DFT results

r2SCAN predicts that YIr₂Al₃ (No. 191) has a lightness in the CIE L*a*b* color space of 69, a redness (a*) of 4, a CIELAB yellow-blue coordinate b* of 5 and a metric chroma C*ab of 7.